Computed values

zinc-blende GaSb (F-43m), Ni on Ga's site
functional: r²SCAN+rVV10
remark: this charge state isn't settled
nearest-neighbour distance d_NN of Ni (neighbour: Sb), charge 0: 2.45 Å
Ni displacement from the ideal lattice site, charge state 0: 0.05 Å
nearest-neighbour distance d_NN of Ni (neighbour: Sb), charge -2: 2.43 Å
Ni displacement from the ideal lattice site, charge state -2: 0.01 Å

zinc-blende aluminium antimonide, Ni_i
functional: HSE06
nearest-neighbour distance d_NN of Ni (neighbour: Sb), charge +1: 2.59 Å
nearest-neighbour distance d_NN of Ni (neighbour: Al), charge -2: 2.29 Å